DFT results

Ca2PtAu [P4/mmm], (110) surface, 5.0 Å film; HSE06 hybrid DFT; work function: 2.70 eV
cesium hexafluoroplatinate(IV) (Cs2PtF6) [P-3m1], (11-20) face, 6.2 Å film; DFT (PBEsol); ionization potential: 5.79 eV
Na2MnSnSe4 [I-4], Al replacing Mn, 1 in 4; PBEsol+DMFT; maximum PM-phase persistent d-shell moment: 4.794 μB; largest unscreened (instantaneous) d-shell local moment: 4.816 μB
Ti3Au5 [P4/mmm]; r2SCAN meta-GGA; E_form: -0.46 eV atom⁻¹
MoPt2Si3 [Pmc21], Sn replacing Si (next to 1 Mo, 5 Pt and 2 Si), 1 in 12; DFT (PBEsol); energy of substitution: 1.08 eV
NbCo3NiAg [R3m]; DFT-LDA; net magnetic moment μ: 0.28 μ_B/atom
(100) Zr8Au surface [I4/mmm], 9.6 Å film; HISS (remark: doubtful: it includes the strain energy of another functional's geometry); surface formation energy: 1.90 J m⁻²
ordered Rb2S0.5Te0.5 [R-3m]; DFT (PBEsol); shear modulus (VRH average): 6.19 GPa; isotropic Young's modulus in the Voigt–Reuss–Hill (VRH) scheme: 16.32 GPa; elastic stiffness constant C11: 21.92 GPa; elastic stiffness constant C12: 11.15 GPa; elastic stiffness constant C13: 11.30 GPa; elastic stiffness constant C33: 23.76 GPa
spinel nickel germanate, Se replacing Ni, 12.5% Se; DFT (PBEsol); total spin magnetic moment of the cell: 13.99 μB; largest local magnetic moment (spin contribution): 1.561 μB
(110) TiPtAu surface [I4mm], 7.1 Å film; DFT-LDA; work function: 4.76 eV
Sc4ZrTi6Mn5P8 [Cmm2]; SevenNet-l3i5 (machine-learned potential); cell volume per atom: 14.8 Å^3/atom
Nb2WMo [P4/mmm], neutral W-on-Mo antisite, 32-atom cell; rev-vdW-DF2; N(E) within ~0.4 eV of EF: 0.645 states/eV per atom
(001) In2Te surface [C2/m], 12.4 Å film; HSE06 hybrid DFT (remark: doubtful: it includes the strain energy of another functional's geometry); surface formation energy: -0.08 J m⁻²
niobium monosulfide (NbS) [P3m1], B replacing S, 1 in 18; PET-MAD-S 1.6 (machine-learned potential); energy of substitution: 0.90 eV
(11-20) CaYS2 surface [P63/mmc], 7.7 Å film; HSE06 hybrid DFT; N(E) within ~0.2 eV of EF: 0.554 states/eV per atom
Mg2YSnN [P4/mmm], neutral Sn-on-Y antisite, 30-atom cell; DFT-LDA; N(E) within ~0.4 eV of EF: 0.163 states/eV per atom
Ba2GeBi5 [I4mm]; AM05; N(E) within ~0.4 eV of EF: 0.497 states/eV per atom
Y2CuGa [P4/mmm], Hg substituting for Ga, 1 in 8; HSE06 hybrid DFT (remark: doubtful: it includes the strain energy of another functional's geometry); energy of substitution: 0.23 eV
Mn2Cu2N [P4/mmm]; r2SCAN meta-GGA; cell volume per atom: 11.9 Å^3/atom
Ca2Pt4NiGe3 [P-4m2], neutral Ge antisite on the Pt site (site 3 of 3), 30-atom cell; DFT-LDA; N(E) within ~0.4 eV of EF: 0.589 states/eV per atom
PtCu4 [I4/mmm]; SevenNet-l3i5 (machine-learned potential) (remark: doubtful: it relaxed to a cell whose proportions differ from the given one's by over 8%); cell volume per atom: 12.7 Å^3/atom
(010) BeHg4Te5 surface [Cm], 8.9 Å film; r²SCAN+D4; ionization potential: 5.18 eV
ordered Si0.5Ge0.25Sn0.25 [I212121], Pb replacing Si (next to 2 Ge and 2 Si), 1 in 16; HSE06 hybrid DFT; computed widest DOS gap near the Fermi level EF: 0.707 eV; computed energy gap between occupied and unoccupied states: 0.707 eV
(001) BaLa2SnO6 surface [P21/c], 13.1 Å film; HISS; computed bandgap energy: 4.24 eV
(110) TaCu2Zn3 surface [P4/mmm], 6.0 Å film; PET-MAD-S 1.6 (machine-learned potential); surface formation energy: 1.81 J m⁻²
ordered PtNi3Ge1.5Si2.5 [Pm], neutral Si vacancy (site 4 of 5), 32-atom cell; AM05; N(E) within ~0.4 eV of EF: 0.327 states/eV per atom
CaRuO4 [I41], neutral Ca interstitial, 24-atom cell, from the pure elements; AM05 (remark: doubtful: it includes the strain energy of another functional's geometry); E_f: -3.26 eV
(11-20) VMo2C2 surface [R-3m], 10.3 Å film; DFT (PBEsol); work function: 4.22 eV
(10-10) NiSn3 surface [P63/m], 12.2 Å film; r2SCAN meta-GGA; nearest-neighbor distance averaged over all atoms: 2.680 Å; distance between the top and bottom atomic planes of the slab: 11.12 Å; shortest nearest-neighbor distance: 2.583 Å
(100) YCo2Ga2 surface [I4/mmm], 4.0 Å film; DFT (PBEsol); nearest-neighbor distance averaged over all atoms: 2.388 Å; distance between the top and bottom atomic planes of the slab: 2.956 Å; shortest nearest-neighbor distance: 2.294 Å
MgZrSb [P4/nmm]; r2SCAN meta-GGA; E_form: -0.64 eV atom⁻¹
Zr6Al2P [P31m]; rVV10; N(E) within ~0.4 eV of EF: 1.030 states/eV per atom